Computed values

We ran r²SCAN on HSE06 geometries on a Ca–F defect pair (Ca_{Ga}–F_{i}) in GaN (gallium(III) nitride) (charge -1, spin 1/2, about C1 symmetry, nucleus: N with 4 Ga at 1.94 to 1.96 Å, 2.72 Å from the atom with the most spin) and found that its spin density integrated over the atom's Voronoi cell is 0.104 electrons.
We ran DD-RSH-CAM on interstitial P in Zn4SeS3 [P-43m] (an ordered alloy) (remark: a lower state may be missing; a charge may not be stable; an unsure finite-size correction; the guest may have taken a host atom's site; this method missed its lab check) and found that its (5+/3+) CTL above the VBM is 0.11 eV and its (5+/3+) CTL below the CBM is 3.60 eV.
When P on Si's site with added H near the interface of nitrided SiO2 on the polar faces of 4H-SiC (0.7 Å into the 4H-SiC from interface 1, the Si face, (0001), of 4H-SiC against nitrided SiO2) is calculated with DFT-HSE06 (remark: one site in one model; shallow levels aren't counted), the favored charge state with the Fermi energy at the 4H-SiC VBM is 2 e and the defect charge state with the Fermi level at the conduction band edge of 4H-SiC is 0.00 e.
When the ligand transfer F* + AlCl(CH3)2 → CH3* + AlFCl(CH3), which hands CH3 to a top Al atom (originally bonded to 5 F) on α-AlF3(11-20) slab (1.39 nm² cell) is calculated with transition-state theory on RPBE//r²SCAN+rVV10 (remark: r2SCAN+rVV10 missed its lab check on barriers; a higher saddle may lie on the way; a lower path may exist; the products lie above the transition state), the log10 k (k in s⁻¹) at 150 °C, starting from the adsorbed state is 6.7, the log10 k (k in s⁻¹) at 250 °C, starting from the adsorbed state is 7.9 and the log10 k (k in s⁻¹) at 350 °C, starting from the adsorbed state is 8.7.
When adsorbed CH2CHCHCH on Ir(100) is calculated with RPBE//rev-vdW-DF2 (remark: the same calculation in rev-vdW-DF2 missed its lab check), the ΔE_form (ref. CH4(g) and H2(g)) is 3.67 eV.
When CH3 adsorbed on Ru(0001) precovered with 0.6 cymene per nm² (1.59 nm² cell, cymene: p-cymene) is calculated with rev-vdW-DF2, the minimum adsorbate–surface C–Ru distance is 2.27 Å and the C-H bond length of the adsorbed species is 1.12 Å.
We ran rev-vdW-DF2 on the band of the Si-O stretch of OH bonded to Si (mixed with the bend of OH bonded to Si; motion of the slab's own bonds; 10 modes per cell) at the reacting site before the step O-H* + MoOCl4 → O-MoOCl3* + HCl on α-cristobalite SiO2(101) surface with 4.9 single silanol groups per nm² (1.6 nm² cell) (remark: such values missed their lab check in r2SCAN+rVV10) and found that its mean harmonic wavenumber weighted by IR intensity is 901 cm⁻¹.
When an O atom (bonded to 4 In at 2.10 to 2.33 Å) in a-In-Ga-O (cation ratio In:Ga = 3:1) (defect-free, quenched sample 7) is calculated with DFT-r2SCAN (remark: such values missed their lab check; a learned potential made the glass), the ¹⁷O quadrupole coupling constant (C_Q) is -2.69 MHz and the EFG tensor asymmetry is 0.39.
We ran optB88-vdW//rev-vdW-DF2 on the reaction Ru(acac)2(CO)2* → Ru(CH3C(O)CC(CH3)O)(acac)(CO)2* + H* on Al-terminated RuAl(100) precovered with 22.3 Ru per nm² (1.61 nm² cell, acac: acetylacetonate) (remark: the same calculation in rev-vdW-DF2 missed its lab check on clean surfaces' barriers; the program warned about an electronic state; the search may have missed a lower arrangement of the layer) and found that its ETS − EIS, with the adsorbed reactant as initial state is 0.88 eV and its saddle-point energy with respect to the gaseous reactant is -4.29 eV.
When interstitial N at the Frank partial of vacancy type in cubic Si (silicon) [Fd-3m] (Burgers vector 1/3⟨111⟩, line along ⟨110⟩, fault plane (111), core structure: 5/7 ring, with every atom fourfold, one defect per 15.4 Å of line) is calculated with dielectric-dependent r²SCAN hybrid on r²SCAN geometries (remark: the same calculation in r2SCAN missed its lab check), the binding energy to the dislocation in charge state 0 (positive = attractive) is 2.51 eV.
When a freestanding [100]-oriented nanowire, 0.62 nm in diameter, of cubic HfN (hafnium mononitride) [Fm-3m] (12 atoms per repeat, as Hf6N6) is calculated with DFT-r2SCAN (remark: this method missed its lab check on elements' work functions), the work function is 2.74 eV.
When As on Si's site next to interstitial N in 4H-SiC [P63mc] (4H polytype, charge 0, C1 symmetry, local vibrational mode: the highest of 2, an asymmetric C-N-Si stretch) is calculated with DFT-r2SCAN, the mode kinetic energy fraction on the defect N is 0.64, the fraction of the mode's kinetic energy on a C atom 1.42 Å from the defect's N atom is 0.29, the fraction of the mode's kinetic energy on a Si atom 1.65 Å from the defect's N atom is 0.05 and the polar angle θ of the displacement relative to c (defect N) is 68 °.